optB88-vdW//rev-vdW-DF2 run on reaction IrCp(CO)* → Ir(Cp)* + CO* on Ir(211) (remark: the same calculation in rev-vdW-DF2 missed its lab check) finished: transition-state energy relative to the adsorbed reactant = 0.56 eV
r2SCAN+rVV10//rev-vdW-DF2 run on elementary step SiCl2N(CH3)2* + * → N(CH3)2* + SiCl2* on tetragonal MoSi2(112) with Si termination (remark: the same calculation in rev-vdW-DF2 missed its lab check) finished: transition-state energy relative to the adsorbed reactant = 0.48 eV
RPBE//rev-vdW-DF2 run on Ru(CH2CHCHCH2)(CO)2(a) → Ru(CH2CHCHCH2)(CO)(a) + CO(a) on the ruthenium (0001) surface finished: transition-state energy relative to the adsorbed reactant = 0.17 eV
rev-vdW-DF2 run on bond-breaking step that turns adsorbed Al(CH3)Cl into adsorbed Al(CH3) plus chlorine adatom on Al/Ir-terminated IrAl(110) (remark: this method missed its lab check) finished: transition-state energy relative to the adsorbed reactant = 0.19 eV
optB88-vdW//rev-vdW-DF2 run on NH2* → NH* + H* over Mo(110) with a NH precoverage of 12.5 per nm², supercell area of 1.12 nm² (remark: the same calculation in rev-vdW-DF2 missed its lab check on clean surfaces' barriers; the barrier may be too high, as the path starts above the reactants' lowest state) finished: transition-state energy relative to the adsorbed reactant = 1.13 eV, coverage-induced shift of the transition-state energy from its clean-surface value, both relative to the gas phase = 1.18 eV
r2SCAN+rVV10//rev-vdW-DF2 run on decomposition step of surface-bound cyclic C(O)CH2CHCHCHCH2CH2CH to cyclic C(O)CH2CHCHCHCHCH2CH plus adsorbed H on Cu(111) (remark: the same calculation in rev-vdW-DF2 missed its lab check) finished: transition-state energy relative to the adsorbed reactant = 0.75 eV
rev-vdW-DF2 run on the reaction CH3OH* → CH2OH* + H* on Rh(111) precovered with 9.9 CO per nm², 1.01 nm² cell (remark: this method missed its lab check on clean surfaces' barriers; the barrier may be too high, as the path starts above the reactants' lowest state) finished: transition-state energy relative to the adsorbed reactant = 0.93 eV, reverse activation barrier from the separately adsorbed products = 0.33 eV, coverage-induced shift of the transition-state energy from its clean-surface value, both relative to the gas phase = 0.18 eV
r2SCAN+rVV10//rev-vdW-DF2 run on splitting of surface-bound CH2CH into surface-bound CH2C and one hydrogen adatom on the silicon/titanium-terminated (131) face of C54 TiSi2 (a-axis shortest, c-axis longest) (remark: the same calculation in rev-vdW-DF2 missed its lab check) finished: transition-state energy relative to the adsorbed reactant = 0.83 eV